Simulation summary

## hexagonal close-packed yttrium, under biaxial strain of +1.5% in the (0001) plane, other dimensions fixed
PBE results
N(E) within ~0.2 eV of EF: 1.926 states/eV per atom
avg. Fermi velocity vF: 2.668 10⁵ m/s

## GaAl3As4 (P-43m), on the lattice of InAl3As4
PBEsol results
average nearest-neighbor distance: 2.501 angstrom
mean Ga-site bond distance (CN = 4): 2.504 angstrom